Simulation summary

Formula; Symmetry; Theory; Long-wavelength refractive index; ε∞; Real part of the complex refractive index at 589 nm; Double refraction at long wavelengths; Birefringence value (Δn) at λ = 589 nm; Abbe's number
Zn3(TeO3)2Cl2; C2/m; r²SCAN+rVV10 shifted to the HSE06 gap; 1.91; 3.66; 1.96; 0.127; 0.138; 28